AgScP2Se6 (space group P-31c)
functional: r²SCAN+rVV10
field gradient Vzz (P): 0.052 ×10²¹ V/m²
field gradient's asymmetry (P): 0.00
field gradient Vzz (Se): 43.9 ×10²¹ V/m²
field gradient's asymmetry (Se): 0.07

Y3Mg3IrCuAu (space group P-6, #174)
functional: r2SCAN
permittivity at 633 nm (ε1): -7.1
permittivity at 633 nm (ε2): 19

Sr2Sb2Te (space group I4/mmm)
functional: r²SCAN+rVV10
states at Fermi level with spin-orbit coupling: 0.19 per eV per atom

Hf6CuIn2 (space group P-62m)
functional: r2SCAN
electrons per atom (filled shells, Hf 5d): 3.0
band centre from the Fermi level (filled shells, Hf 5d): -1.55 eV
electrons per atom (filled shells, Cu 3d): 9.5
band centre from the Fermi level (filled shells, Cu 3d): -4.10 eV
electrons per atom (filled shells, In 5s): 1.1
band centre from the Fermi level (filled shells, In 5s): -6.09 eV